DFT results

Sc4La3BiO12 (space group P1), +1% biaxial strain in the (001) plane | r2SCAN+D3(BJ)-ATM | calculated band gap: 3.91 eV
WP4 (space group C2/c) | r2SCAN meta-GGA | density of states within about 0.2 eV of the Fermi level: 0.084 states/eV per atom
KGaC2O6 (space group R-3) | HSE06 hybrid DFT | calculated smallest direct gap: 6.657 eV
HgMgAg2F6 (space group R3, no. 146), on the lattice of Na2MgHgF6 | GGA-PBEsol (remark: without LO-TO splitting) | highest zone-center phonon: 485 cm⁻¹